* gaseous C2H5, name: ethyl radical: ωB97X-D3(BJ) Hirshfeld charge of the CH₂ group -0.02 e, Hirshfeld charge of the CH₃ group 0.02 e, CH₂ group Hirshfeld spin population 0.85, CH₃ group Hirshfeld spin population 0.15